Computed values

Within DFT (PBEsol), Li3Si [Pm-3m] is found to have a calculated VBM–CBM gap of 0.00 eV.
Within DFT-LDA, ordered In0.25Ga0.25Al0.5P [P-42m] is found to have a volume of 21.1 Å³/atom.